According to G0W0@r²SCAN, α-lithium aluminate has a calculated least direct gap by G0W0 with spin-orbit coupling of 10.21 eV and a calculated excess of the least direct gap over the band gap by G0W0 with spin-orbit coupling of 0.11 eV.
At the HSE06, as a correction to r²SCAN+rVV10 level, the BiInF8 (001) surface [C2/m, no. 12] shows an ionisation energy by HSE06 of 12.18 eV and an electron affinity by HSE06 at the most stable face of 7.07 eV.